r2SCAN meta-GGA gives Ru<sub>3</sub>Al<sub>2</sub>Ge [Cmmm, no. 65] (remark: metallic, and in good metals electrons carry most of the heat) a ratio of bulk to shear moduli (K/G) of 1.92, a longitudinal wave velocity of 6.61 km s⁻¹, a transverse acoustic velocity of 3.67 km s⁻¹, an average elastic wave velocity v<sub>m</sub> of 4.08 km s⁻¹, a θ<sub>D</sub> of 514 K and a κ<sub>L</sub>,min of 1.4 W/m·K. r2SCAN meta-GGA gives SrGa<sub>4</sub>O<sub>7</sub> [Pmn2<sub>1</sub>, no. 31] a ratio of bulk to shear moduli (K/G) of 1.49, a longitudinal wave velocity of 3.87 km s⁻¹, a transverse acoustic velocity of 2.30 km s⁻¹, an average elastic wave velocity v<sub>m</sub> of 2.55 km s⁻¹, a θ<sub>D</sub> of 313 K and a κ<sub>L</sub>,min of 0.81 W/m·K. r2SCAN meta-GGA predicts that RhIr<sub>4</sub> [R-3m, no. 166] (remark: metallic, and in good metals electrons carry most of the heat) has a ratio of bulk to shear moduli (K/G) of 1.61, a longitudinal wave velocity of 5.66 km s⁻¹, a transverse acoustic velocity of 3.30 km s⁻¹, an average elastic wave velocity v<sub>m</sub> of 3.66 km s⁻¹, a θ<sub>D</sub> of 451 K and a κ<sub>L</sub>,min of 1.2 W/m·K. r2SCAN meta-GGA predicts that La2ZnAl7 [P4mm] (remark: metallic, and in good metals electrons carry most of the heat) has a ratio of bulk to shear moduli (K/G) of 1.94, a longitudinal wave velocity of 5.44 km s⁻¹, a transverse acoustic velocity of 3.01 km s⁻¹, an average elastic wave velocity v<sub>m</sub> of 3.35 km s⁻¹, a θ<sub>D</sub> of 363 K and a κ<sub>L</sub>,min of 0.84 W/m·K. r2SCAN meta-GGA gives CaY<sub>2</sub>Cu<sub>6</sub> [P6/mmm, no. 191] (remark: metallic, and in good metals electrons carry most of the heat) a ratio of bulk to shear moduli (K/G) of 4.17, a longitudinal wave velocity of 4.13 km s⁻¹, a transverse acoustic velocity of 1.76 km s⁻¹, an average elastic wave velocity v<sub>m</sub> of 1.99 km s⁻¹, a θ<sub>D</sub> of 224 K and a κ<sub>L</sub>,min of 0.61 W/m·K. r2SCAN meta-GGA predicts that La<sub>4</sub>ScIn<sub>5</sub> [P4/mmm, no. 123] (remark: metallic, and in good metals electrons carry most of the heat) has a ratio of bulk to shear moduli (K/G) of 2.18, a longitudinal wave velocity of 3.60 km s⁻¹, a transverse acoustic velocity of 1.92 km s⁻¹, an average elastic wave velocity v<sub>m</sub> of 2.14 km s⁻¹, a θ<sub>D</sub> of 207 K and a κ<sub>L</sub>,min of 0.44 W/m·K. r2SCAN meta-GGA gives Ti<sub>3</sub>Se [I-4, no. 82] (remark: metallic, and in good metals electrons carry most of the heat) a ratio of bulk to shear moduli (K/G) of 2.16, a longitudinal wave velocity of 6.22 km s⁻¹, a transverse acoustic velocity of 3.33 km s⁻¹, an average elastic wave velocity v<sub>m</sub> of 3.71 km s⁻¹, a θ<sub>D</sub> of 437 K and a κ<sub>L</sub>,min of 1.1 W/m·K. r2SCAN meta-GGA predicts that Hf<sub>2</sub>RhAu [C2/m, no. 12] (remark: metallic, and in good metals electrons carry most of the heat) has a ratio of bulk to shear moduli (K/G) of 3.18, a longitudinal wave velocity of 3.99 km s⁻¹, a transverse acoustic velocity of 1.88 km s⁻¹, an average elastic wave velocity v<sub>m</sub> of 2.11 km s⁻¹, a θ<sub>D</sub> of 237 K and a κ<sub>L</sub>,min of 0.61 W/m·K.